First-principles data

1. Mg2Pb5S5Se2 in Cm, ε_[010] = -1%, uniaxial: DFT (LDA) calculated smallest direct gap 0.688 eV